Calculations on a Ga substitutional on Al (Ga_Al) in Ti2Pd9Al in P4/mmm, no. 123 (1 out of 4) with r2SCAN+SOC yield a N(E) within ~0.4 eV of EF of 0.439 states/eV per atom.